Calculated properties

At the PET-OMAD-S (machine-learned potential) level, HgCdAsBr (space group R3m) shows a formation energy of -0.21 eV atom⁻¹.

At the DFT-LDA level, Ta4CN3 (space group P-3m1) (remark: doubtful: it includes the strain energy of another functional's geometry) shows a formation energy of -1.16 eV atom⁻¹.

At the MACE-MPA-0 (machine-learned potential) level, ZnNi3Ru2 (space group P4/mmm) shows a formation energy of 0.03 eV atom⁻¹.

According to DFT-LDA, Cd2AsBr (space group R3m) has a formation energy of -0.32 eV atom⁻¹.

At the DFT (PBE) level, BAlPSb (space group P3m1) shows a formation energy of -0.08 eV atom⁻¹.

At the DFT-LDA level, InSc3N4 (space group P2_1/m) (remark: doubtful: it includes the strain energy of another functional's geometry) shows a formation energy of -1.70 eV atom⁻¹.

According to PBEsol+D3(BJ), Cd5S3Te2 (space group I-4m2) has a formation energy of -0.47 eV atom⁻¹.

At the DFT (PBEsol) level, TiZrCa2O6 (space group P4/mmm) shows a formation energy of -3.17 eV atom⁻¹.